DFT results

1. Pa3Be2Si4 (space group C2/m): DFT-r2SCAN DOS at E_F with SOC 0.86 per eV per atom
2. Al2 Ba1 Mg6 (space group No. 123): DFT-r2SCAN G 25.7 GPa, elastic modulus (E) 63.2 GPa, Poisson's ratio 0.23, density 2.47 g/cm3, bulk modulus B 38.5 GPa, universal elastic anisotropy index 2.3
3. HfInBi2 (space group R-3m): r2SCAN+rVV10 unscreened plasma energy of the conduction electrons 5.90 eV, minimum Drude plasma frequency over polarization directions 1.33 eV, first (lowest) plasmon energy 14.25 eV, plasmonic quality factor −ε_1/ε_2 at 633 nm 0.23, opaque-surface solar absorptance α_sol 35 %, VLT (10 nm film) 19 %
4. Ca1 In4 Pt2 Y1 (space group No. 38): DFT-r2SCAN CIE 1976 lightness 78, a* value 2, b* coordinate in CIELAB colour space -1, metric chroma C*_ab 2
5. K1 Na2 Ni1 O2 (space group No. 14): DFT-r2SCAN electron effective mass along [101] 10 m_e
6. Ag1 Ga1 Pd5 (space group No. 123): DFT-r2SCAN unscreened plasma frequency 5.13 eV, square root of the mean-square Fermi velocity 5.55 ×10⁵ m/s, ρ·λ 12.5 ×10⁻¹⁶ Ω m², lowest free-carrier plasma energy 4.58 eV, Drude plasma energy (maximum over directions) 5.39 eV, resistivity × MFP along the best axis 11.3 ×10⁻¹⁶ Ω m²
7. Cu1 Hf1 In1 Mg1 (space group No. 99): DFT-r2SCAN unscreened plasma frequency 4.46 eV, square root of the mean-square Fermi velocity 4.98 ×10⁵ m/s, ρ·λ 13.4 ×10⁻¹⁶ Ω m², lowest free-carrier plasma energy 3.85 eV, Drude plasma energy (maximum over directions) 4.74 eV, resistivity × MFP along the best axis 12.2 ×10⁻¹⁶ Ω m²
8. Ba1 Mg1 Sr1 (space group No. 62): DFT-r2SCAN shortest Sr–Mg distance 3.65 Å, shortest Ba–Mg distance 3.73 Å
9. Al1 Co2 Nb2 (space group No. 127): DFT-r2SCAN Nb 4d partial density of states at the Fermi level per eV per Nb atom 0.51, Co 3d partial density of states at the Fermi level per eV per Co atom 0.42, Al 3p partial density of states at the Fermi level per eV per Al atom 0.27
10. Pa1 Rb1 Te2 (space group No. 166): DFT-HSE06 computed energy band gap 0.0 eV
11. Cu7 Pd4 Pt1 (space group No. 164): DFT-r2SCAN imaginary dielectric function ε_2 (interband only) at 0.5 eV 66, imaginary dielectric function ε_2 (interband only) at 0.75 eV 44, imaginary dielectric function ε_2 (interband only) at 1 eV 36, imaginary dielectric function ε_2 (interband only) at 1.25 eV 30, imaginary dielectric function ε_2 (interband only) at 1.5 eV 23, imaginary dielectric function ε_2 (interband only) at 2 eV 15
12. Ag3 Ba4 Mg1 (space group No. 25): DFT-r2SCAN CIE 1976 lightness 79, a* value 1, b* coordinate in CIELAB colour space 9, metric chroma C*_ab 9